HSE06 hybrid DFT gives Na2MgPdH6 (P4/mmm) a calculated energy gap of 0.00 eV. r2SCAN meta-GGA predicts that Ba2AuAl7 (P4mm) has a Bader partial charge averaged over Ba sites of 1.16 e, a Bader partial charge averaged over Au sites of -2.55 e and a Bader partial charge averaged over Al sites of 0.03 e. r2SCAN meta-GGA predicts that LaRu2CP (Cmcm) has a mean interband ε″ (800–2500 nm) of 33. r2SCAN meta-GGA gives Hf3NiIr2Ga2Al (Amm2) a mean interband ε″ (800–2500 nm) of 26.